Computed values

HSE run on (110) CoPtNi₃Al₃ surface (space group #99), slab thickness = 6.0 Å finished: electronic density of states near the Fermi level (within about 0.2 eV) = 0.350 states/eV per atom
HSE run on NbRh3 (space group Pm-3m), Cu substituting for Rh, 8.33% Cu finished: electronic density of states near the Fermi level (within about 0.4 eV) = 0.465 states/eV per atom
MVS run on monoclinic BaIrO3 (space group C2/m) finished: electronic density of states near the Fermi level (within about 0.4 eV) = 0.371 states/eV per atom, degree of spin polarisation around EF = -38.98 %, largest single-site spin moment (m_max) = 0.699 μ_B
mTASK run on Hf4ZrS4Se6 (space group Cm), sheet, 1 layer finished: CBM depth below vacuum = 4.55 eV
r2SCAN+rVV10 run on BiSb₂GaSe₆ (space group #8), freestanding sheet, 2-layer slab (remark: doubtful) finished: CBM depth below vacuum = 5.07 eV
r²SCAN run on β-BaV₂P₄O₁₄ finished: calculated maximum gap around the Fermi energy = 2.010 eV, calculated energy of the lowest unoccupied state relative to the highest occupied state = 0.913 eV
r2SCAN+D3(BJ)-ATM run on PtTeCl2, sheet finished: valence band maximum below the vacuum level = 7.13 eV
HSE run on (100) CdZn₂Te₃ surface (space group #36), slab thickness = 13.1 Å finished: calculated band gap = 2.52 eV